Calculated properties

NiCu2Zn [No. 123] by DFT-r2SCAN => density 9.06 g/cm³, energy above competing phases 6 meV/atom, cohesive energy 3.60 eV/atom, states at Fermi level 0.25 per eV per atom
Tl2ReCl6 [Fm-3m] by r2SCAN+rVV10 => density 5.81 g/cm³, energy above competing phases -108 meV/atom, cohesive energy 3.45 eV/atom
Li3AsSe3 [No. 161] by DFT-r2SCAN => density 3.61 g/cm³, energy above competing phases 18 meV/atom, cohesive energy 3.13 eV/atom
PaTaO5 [No. 28] by DFT-PBEsol => density 8.23 g/cm³
half-Heusler ScPtSb by DFT-r2SCAN => density 9.38 g/cm³, energy above competing phases -271 meV/atom, cohesive energy 5.39 eV/atom
NaSn2P2 [No. 166] by rev-vdW-DF2 => density 4.43 g/cm³, energy above competing phases -23 meV/atom, states at Fermi level 0.29 per eV per atom
KTl2Au3Te3 [No. 167] by DFT-r2SCAN => density 8.52 g/cm³, energy above competing phases 11 meV/atom, cohesive energy 2.87 eV/atom, states at Fermi level 0.02 per eV per atom
Sr3Ag2Zn4Ga6 [No. 139] by DFT-PBEsol => density 6.37 g/cm³, states at Fermi level 0.39 per eV per atom
V3CAs [No. 62] by DFT (LDA) => density 6.98 g/cm³, states at Fermi level 0.86 per eV per atom
Si3O4BrCl3 [No. 5] by DFT-r2SCAN => density 1.72 g/cm³, energy above competing phases 16 meV/atom, cohesive energy 5.01 eV/atom
La2CdSnO6 [No. 146] by DFT-r2SCAN => density 6.97 g/cm³, cohesive energy 5.60 eV/atom
SrSiB2O6 [P1] by DFT-r2SCAN => density 3.75 g/cm³, energy above competing phases 59 meV/atom, cohesive energy 6.50 eV/atom
NaOsO3 [R-3c] by DFT-r2SCAN => density 7.95 g/cm³, cohesive energy 4.98 eV/atom
Lu5As3P [P4/nmm] by DFT-r2SCAN => density 9.30 g/cm³, energy above competing phases 65 meV/atom, cohesive energy 5.20 eV/atom, states at Fermi level 0.24 per eV per atom
RbAlTiO4 [No. 82] by DFT-r2SCAN => density 2.88 g/cm³, cohesive energy 5.96 eV/atom
NpOSe [No. 129] by DFT-r2SCAN => density 10.38 g/cm³, energy above competing phases -69 meV/atom, cohesive energy 5.99 eV/atom, states at Fermi level 0.06 per eV per atom
nickel(II) metavanadate (NiV2O6) [No. 147] by DFT-r2SCAN => density 4.77 g/cm³, energy above competing phases 23 meV/atom, cohesive energy 5.66 eV/atom
CuAuI2 [Cmme] by DFT-r2SCAN => density 6.86 g/cm³, energy above competing phases 37 meV/atom, cohesive energy 2.59 eV/atom
GdMgPt [No. 189] by DFT-PBE => density 9.50 g/cm³, energy above competing phases -80 meV/atom, cohesive energy 4.51 eV/atom, states at Fermi level 0.96 per eV per atom
NaCo2InS4 [No. 164] by DFT-r2SCAN => density 4.05 g/cm³, energy above competing phases 46 meV/atom, cohesive energy 3.86 eV/atom
BiCrO3 [R3c] by r2SCAN+U => density 8.58 g/cm³, energy above competing phases 18 meV/atom [experiment: BiCrO3 (perovskite, C2/c): density 8.715 g/cm³ (from unit-cell volume)]
Cs2Au2BeAs2 [C2/m] by DFT-r2SCAN => density 5.51 g/cm³, cohesive energy 3.01 eV/atom
Na2CrBr4 [C2/m] by r2SCAN+rVV10 => density 3.59 g/cm³, energy above competing phases 18 meV/atom, cohesive energy 3.14 eV/atom
ArCsZnCl3 [P-1] by DFT-r2SCAN => density 2.95 g/cm³, energy above competing phases 30 meV/atom, cohesive energy 2.47 eV/atom